When Bi2ZnFe2O8(OH)2 (P21/c) is calculated with PBEsol+DMFT at 600 K with no U on the anions (remark: as a metal, which may be false), the DMFT-calculated visible light transmission (VLT) through a 10 nm metal layer is 70 %, the ratio of DMFT to DFT optical spectral weight up to 0.5 eV is 27 %, the solar absorptance αs of the smooth metallic surface (DMFT) is 79 %, the absorption coefficient at a wavelength of 633 nm from dynamical mean-field theory is 17.0 per μm, the reflectivity at 633 nm (DMFT) is 19 % and the calculated paramagnetic bandgap Eg in the dynamical mean-field theory optics calculation is 0.0 eV.

When BCo2 (I4/mcm) is calculated with r²SCAN+DMFT at 600 K with a fixed double counting, the DMFT-calculated visible light transmission (VLT) through a 10 nm metal layer is 21 %, the energy gap of the paramagnetic phase in the DMFT optical-response calculation is 0.0 eV, the ratio of DMFT to DFT optical spectral weight up to 0.5 eV is 88 %, the absorption coefficient at a wavelength of 5000 nm from dynamical mean-field theory is 37.3 per μm, the reflectivity at 5000 nm (DMFT) is 89 % and the DMFT solar absorptance of a flat surface is 37.1 %. When it is measured, the band gap is 0 eV (a metal, no gap).

We ran r²SCAN+DMFT at 600 K with no U on the anions and a fixed double counting on RbBaMn4As4 (P4/mmm) and found that its DMFT-calculated visible light transmission (VLT) through a 10 nm metal layer is 48 %, its energy gap of the paramagnetic phase in the DMFT optical-response calculation is 0.0 eV, its ratio of DMFT to DFT optical spectral weight up to 0.5 eV is 42 %, its absorption coefficient at a wavelength of 5000 nm from dynamical mean-field theory is 11.2 per μm, its reflectivity at 5000 nm (DMFT) is 64 % and its DMFT solar absorptance of a flat surface is 62.6 %.

When Fe3GeTe2 (P63/mmc) is calculated with r²SCAN+DMFT at 600 K with no U on the anions and a fixed double counting, the DMFT-calculated visible light transmission (VLT) through a 10 nm metal layer is 36 %, the energy gap of the paramagnetic phase in the DMFT optical-response calculation is 0.0 eV, the ratio of DMFT to DFT optical spectral weight up to 0.5 eV is 69 %, the absorption coefficient at a wavelength of 5000 nm from dynamical mean-field theory is 19.8 per μm, the reflectivity at 5000 nm (DMFT) is 76 % and the DMFT solar absorptance of a flat surface is 52.4 %.

When Co4Fe3Si (I4/mmm) is calculated with r²SCAN+DMFT at 600 K with a fixed double counting, the DMFT-calculated visible light transmission (VLT) through a 10 nm metal layer is 21 %, the energy gap of the paramagnetic phase in the DMFT optical-response calculation is 0.0 eV, the ratio of DMFT to DFT optical spectral weight up to 0.5 eV is 48 %, the absorption coefficient at a wavelength of 5000 nm from dynamical mean-field theory is 25.5 per μm, the reflectivity at 5000 nm (DMFT) is 82 % and the DMFT solar absorptance of a flat surface is 35.1 %.

We ran r²SCAN+DMFT at 600 K with a fixed double counting on Mn3Pt5 (Cmmm) and found that its DMFT-calculated visible light transmission (VLT) through a 10 nm metal layer is 15 %, its energy gap of the paramagnetic phase in the DMFT optical-response calculation is 0.0 eV, its ratio of DMFT to DFT optical spectral weight up to 0.5 eV is 52 %, its absorption coefficient at a wavelength of 5000 nm from dynamical mean-field theory is 35.4 per μm, its reflectivity at 5000 nm (DMFT) is 87 % and its DMFT solar absorptance of a flat surface is 31.8 %.

When CoP2O7 (P21/c) is calculated with PBEsol+DMFT at 600 K with no U on the anions (remark: as a metal, which may be false), the DMFT-calculated visible light transmission (VLT) through a 10 nm metal layer is 62 %, the ratio of DMFT to DFT optical spectral weight up to 0.5 eV is 55 %, the solar absorptance αs of the smooth metallic surface (DMFT) is 76 %, the absorption coefficient at a wavelength of 633 nm from dynamical mean-field theory is 24.5 per μm, the reflectivity at 633 nm (DMFT) is 25 % and the calculated paramagnetic bandgap Eg in the dynamical mean-field theory optics calculation is 0.0 eV.

When L21 Co2SiV is calculated with r²SCAN+DMFT at 600 K with a fixed double counting, the DMFT-calculated visible light transmission (VLT) through a 10 nm metal layer is 11 %, the energy gap of the paramagnetic phase in the DMFT optical-response calculation is 0.0 eV, the ratio of DMFT to DFT optical spectral weight up to 0.5 eV is 76 %, the absorption coefficient at a wavelength of 5000 nm from dynamical mean-field theory is 28.1 per μm, the reflectivity at 5000 nm (DMFT) is 86 % and the DMFT solar absorptance of a flat surface is 43.1 %.

We ran r²SCAN+DMFT at 600 K with a fixed double counting on CsCl-type MnHg (Pm-3m) and found that its DMFT-calculated visible light transmission (VLT) through a 10 nm metal layer is 20 %, its energy gap of the paramagnetic phase in the DMFT optical-response calculation is 0.0 eV, its ratio of DMFT to DFT optical spectral weight up to 0.5 eV is 67 %, its absorption coefficient at a wavelength of 5000 nm from dynamical mean-field theory is 24.9 per μm, its reflectivity at 5000 nm (DMFT) is 82 % and its DMFT solar absorptance of a flat surface is 36 %. When it is measured, the band gap is 0 eV (metallic, no gap).